First-principles data

crystal & symmetry & case & theory & remark & ΔH$_f$ [eV/atom] \\
\hline
GaAgPtMg & F$\bar{4}$3m & - & BLYP & doubtful: it includes the strain energy of another functional's geometry & -0.41 \\
MoWSi$_2$C$_4$ & P3m1 & - & PBEsol & - & 0.19 \\
Bi$_2$Si$_3$O$_9$ & P6$_3$/m & - & SevenNet-0 (machine-learned potential) & - & -2.31 \\
Nb$_3$TaY$_2$Ge$_4$ & C222 & - & PBEsol & doubtful: it relaxed to a cell whose proportions differ from the given one's by over 8% & -0.64 \\
InNa$_3$Sb$_2$ & P2$_1$/c & - & LDA & doubtful: it includes the strain energy of another functional's geometry & -0.38 \\
Cu$_2$NiLa & R3m & - & PBEsol & - & -0.18 \\
post-perovskite calcium iridate & - & - & MACE-MPA-0 (machine-learned potential) & - & -1.84 \\
Au$_3$AgPd$_{20}$ & I4/mmm & - & PET-OMat-S (machine-learned potential) & - & -0.03 \\
ordered Cs$_{0.5}$Li$_{0.5}$Cl & P4/nmm & - & HSE06 & - & -2.03 \\
Pt$_3$YAs & I4mm & - & MS-B86bl & doubtful: it includes the strain energy of another functional's geometry & -0.90 \\
Zr$_5$Se$_4$ & I4/m & - & PET-MAD-S 1.6 (machine-learned potential) & - & -1.29 \\
Mo$_4$WCr$_7$V$_2$Ta$_2$ & I$\bar{4}$2m & - & r2SCAN & doubtful: the reference from which the result counts may be unsound & 0.16 \\
Zn5S4Se & I-4 & - & BEEF-vdW & doubtful: it includes the strain energy of another functional's geometry & -0.84 \\
V2AlN & R-3m & - & PET-OMat-S (machine-learned potential) & - & -0.76 \\
GaPt$_2$Ti$_2$Sb & I$\bar{4}$2d & - & PET-OMat-S+D3(BJ) (machine-learned potential) & - & -0.81 \\
Ni$_6$RhCo$_5$Zr$_4$ & Fmmm & - & PBEsol & - & -0.36 \\
ReMo$_2$S$_4$Se$_2$ & Cm & - & MS0 & doubtful: it includes the strain energy of another functional's geometry & -0.54 \\
ordered InP$_{0.5}$Sb$_{0.5}$ & P$\bar{3}$m1 & - & HSE06 & doubtful: it includes the strain energy of another functional's geometry & -0.01 \\
Zn$_4$MgS$_4$Se & Imm2 & - & HSE06 & - & -1.06 \\
InGa3Se4 & P2/m & sheet, 1 layer & r2SCAN+D3(BJ) & - & -0.61 \\
Nb4B2SnGe & P-6m2 & - & r2SCAN+SOC & doubtful: it includes the strain energy of another functional's geometry & -0.53 \\
Bi$_4$AuAg$_3$Cs$_8$ & C2/m & - & PBEsol+D3 & - & -0.36 \\
Zn$_9$Ca$_2$Sr & R$\bar{3}$m & - & HSE06 & - & -0.23 \\
AlMg$_3$Ba$_2$Ge$_4$ & P$\bar{4}$m2 & - & r2SCAN & - & -0.49 \\
Ta$_3$HfSi$_2$ & Fmm2 & - & AM05 & doubtful: it includes the strain energy of another functional's geometry & -0.68 \\
WMoS2Te2 & Pm & - & HSE06 & doubtful: it includes the strain energy of another functional's geometry & -0.52 \\
LaHBr$_2$ & P6$_3$/mmc & - & MACE-MPA-0+D3(BJ) (machine-learned potential) & - & -1.88 \\
FeCuSb & R3m & - & SOGGA & doubtful: it includes the strain energy of another functional's geometry & 0.09 \\
Nb5Mn & P4/mmm & - & HSE06 & doubtful: it includes the strain energy of another functional's geometry & 0.24 \\
ordered In$_{0.8}$Ga$_{0.2}$Te & Immm & - & MS1 & doubtful: it includes the strain energy of another functional's geometry & -0.26 \\
ULaAs$_2$ & P4/mmm & - & SevenNet-0 (machine-learned potential) & - & -1.12 \\
Ba$_2$NaO$_6$I & Fm$\bar{3}$m & - & HSE06 & - & -1.90 \\